Computed values

Calculations on rhombohedral Al<sub>4</sub>Co<sub>2</sub>PtRu (R-3m, no. 166) with MACE-MPA-0 (machine-learned potential) yield a mean atomic volume of 12.9 Å³ per atom. Calculations on the (11-20) hexagonal N<sub>2</sub>WZn surface (P6<sub>3</sub>/mmc, no. 194) (4.3 Å thin film) with HSE yield a calculated minimum direct energy gap of 0.725 eV. Calculations on orthorhombic HLiSe (Ama2, no. 40) with GGA-PBEsol (remark: doubtful) yield a cell parameter a of 6.384 Å, a lattice parameter b of 5.939 Å and a cell parameter along the c axis of 5.585 Å. Calculations on cubic GaIn<sub>3</sub>Sb<sub>4</sub> (Pm-3m, no. 221) with r²SCAN yield a ρ of 6.878 g/cc, a mean nearest-neighbor separation of 3.007 Å, a cell parameter a of 6.015 Å, a mean interatomic distance between indium and its 6 nearest neighbouring atoms of 3.007 Å and a mean interatomic distance between gallium and its 6 nearest neighbouring atoms of 3.007 Å. Calculations on monoclinic BaIrO<sub>6</sub>Sr<sub>2</sub> (C2/m, no. 12) with GGA-PBEsol yield a maximum spin magnetic moment on a single atom of 1.489 μB. Calculations on monoclinic Al<sub>4</sub>GeNiRu<sub>4</sub> (Cm, no. 8) with GGA-PBEsol yield a mean atomic volume of 12.9 Å³ per atom. Calculations on a neutral Sc vacancy in Sc2MnS4 (Fd-3m) (28-atom cell, from the pure elements) with r2SCAN+rVV10 (remark: not the ground state; doubtful: it includes the strain energy of another functional's geometry) yield a defect formation energy of 8.67 eV. Calculations on TiTaCu (P4/nmm) with EAM (force field) yield an incompressibility of 106 GPa. With r²SCAN, we obtain for a neutral Rb vacancy (site 1 of 2) in triclinic RbS<sub>2</sub>Sb (P-1, no. 2) (calculated in a cell of 32 atoms) a mean outward NN displacement Δr around the defect of 0.035 Å and a largest displacement of a host atom of 0.361 Å. Calculations on Ce incorporated on the Nb sublattice in 2H-NbS<sub>2</sub> (25% Ce substitution) with rVV10 yield a N(E) within ~0.4 eV of E<sub>F</sub> of 0.727 states/eV per atom. With HSE, we obtain for Ge incorporated on the Al sublattice (site 2 of 4) in orthorhombic Al<sub>4</sub>AsNP<sub>2</sub> (Pmm2, no. 25) (substituted fraction x = 1/16) a calculated largest gap near E<sub>F</sub> of 1.226 eV and a calculated highest occupied to lowest unoccupied eigenvalue gap of 0.000 eV. Calculations on a neutral Au-on-Zn antisite in LaYAuZn (F-43m) (32-atom cell) with r²SCAN yield a N(E) within ~0.4 eV of E<sub>F</sub> of 0.764 states/eV per atom. Calculations on Se incorporated on the P sublattice in tetragonal In<sub>2</sub>Ni<sub>8</sub>P (P4/mmm, no. 123) (substituted fraction x = 1/4) with HSE yield a N(E) within ~0.4 eV of E<sub>F</sub> of 0.365 states/eV per atom. Calculations on Si substituting for Ga in MgGa3 (Pm-3m) (1 in 24) with HSE yield a N(E) within ~0.4 eV of E<sub>F</sub> of 0.352 states/eV per atom. With HSE, we obtain for monoclinic Al<sub>2</sub>InIr<sub>4</sub>Sn<sub>3</sub> (Pm, no. 6) a calculated bandgap of 0.00 eV. With SevenNet-0 (machine-learned potential), we obtain for Cd5OS4 (I-4m2) a C<sub>44</sub> of 21.26 GPa, a Poisson's ratio from the Hill-averaged bulk and shear moduli of 0.380, a polycrystalline longitudinal sound velocity of 4.015 km/s, a polycrystalline transverse sound velocity of 1.766 km/s and a Debye temperature (elastic) of 205.2 K.